DFT results

a shorted capacitor of tetragonal (P4mm) PbTiO3 (001) between SrO-ended SrRuO3(001) electrodes (25 cation planes thick, ending in TiO2, cubic perovskite SrRuO3 strained to fit the film, abrupt single-domain model, planes counted from the interface that the polarization points away from) was studied in r²SCAN+rVV10 (remark: not checked against measurements), where its cation–anion polar displacement along the film normal in cation plane 7 equals 0.22 Å, its cation–anion polar displacement along the film normal in cation plane 8 equals 0.28 Å, its cation–anion polar displacement along the film normal in cation plane 9 equals 0.22 Å, its cation–anion polar displacement along the film normal in cation plane 10 equals 0.28 Å, its cation–anion polar displacement along the film normal in cation plane 11 equals 0.22 Å and its cation–anion polar displacement along the film normal in cation plane 12 equals 0.28 Å.

Within RPBE//rev-vdW-DF2, CH2CHCCH* → CH2CHCC* + H* on Mo(111) (remark: not checked against measurements) is found to have a ΔE_rxn (species adsorbed separately) of -0.50 eV.